Simulation summary

formula; space group; method; states at the Fermi level [per eV per atom]
Nb4AlC2S; #187; r2SCAN meta-GGA; 0.29
DyFeB4; #55; r2SCAN meta-GGA; 0.20
MgRhIrZn; F-43m; r2SCAN meta-GGA; 0.58
Ga; #2; r2SCAN meta-GGA; 0.34